| formula | space group | theory | cell volume per atom [Å³/atom] |
|---|---|---|---|
| FeGeAsO6 | P-31c | HSE06 hybrid DFT | 9.6 |